Calculated properties

| crystal | system | functional | remark | rotationally averaged electronic polarisability in the static limit [Å³] |
|---|---|---|---|---|
| gaseous Si(OH)3(OMe) | name: trihydroxy(methoxy)silane | ωB97M-V without VV10//ωB97X-D3(BJ) | not checked against measurements | 7.66 |
| gaseous Hf(NEtMe) | name: (ethylmethylamido)hafnium | ωB97M-V without VV10//ωB97X-D3(BJ) | not checked against measurements | 20.6 |
| gaseous SF4Br | name: bromotetrafluorosulfur | ωB97M-V without VV10//ωB97X-D3(BJ) | not checked against measurements; a species has a lower, rearranged form | 7.62 |
| gaseous SnH2(thf) | name: dihydrido(tetrahydrofuran)tin | ωB97M-V without VV10//ωB97X-D3(BJ) | not checked against measurements | 15.2 |
| gaseous SbCl3(PH3) | name: trichloro(phosphine)antimony | ωB97M-V without VV10//ωB97X-D3(BJ) | not checked against measurements | 17.5 |
| gaseous Te(SiMe3)2 | name: bis(trimethylsilyl)tellurium | ωB97M-V without VV10//ωB97X-D3(BJ) | not checked against measurements | 25.6 |
| gaseous Ru(allyl)Br(CO) | name: (allyl)bromo(carbonyl)ruthenium | ωB97M-V without VV10//ωB97X-D3(BJ) | not checked against measurements | 16.3 |
| gaseous Ga(EtCp) | name: (ethylcyclopentadienyl)gallium | ωB97M-V without VV10//ωB97X-D3(BJ) | not checked against measurements | 16.8 |
| gaseous ZrCpF2 | name: (cyclopentadienyl)difluorozirconium | ωB97M-V without VV10//ωB97X-D3(BJ) | not checked against measurements | 13.6 |
| gaseous NCO | name: the neutral radical of the isocyanato ligand | ωB97M-V without VV10//ωB97X-D3(BJ) | not checked against measurements | 3.15 |
| gaseous Ru(CO)(PF3) | name: carbonyl(trifluorophosphine)ruthenium | ωB97M-V without VV10//ωB97X-D3(BJ) | not checked against measurements; a ground state's spin is unsure | 11.4 |
| gaseous MoF3 | name: molybdenum trifluoride | ωB97M-V without VV10//ωB97X-D3(BJ) | not checked against measurements | 5.41 |
| gaseous Rh(EtCp) | name: (ethylcyclopentadienyl)rhodium | ωB97M-V without VV10//ωB97X-D3(BJ) | not checked against measurements | 16.5 |
| gaseous Ta(OMe)3 | name: trimethoxotantalum | ωB97M-V without VV10//ωB97X-D3(BJ) | not checked against measurements | 17.2 |
| gaseous SOF3 | name: trifluorooxosulfur | ωB97M-V without VV10//ωB97X-D3(BJ) | not checked against measurements | 4.62 |
| gaseous GaMe(NCO) | name: (isocyanato)(methyl)gallium | ωB97M-V without VV10//ωB97X-D3(BJ) | not checked against measurements | 10.6 |